According to DFT (PBE), Ta_Nb in rhombohedral KNbO3 (#160) (1 in 7) has a substitution energy E_sub of -0.52 eV.

According to DFT (PBEsol), a (110)-oriented surface of Mg2CdZnO4 (#99) (8.8 Å film) has a surface formation energy of 0.64 J m-2.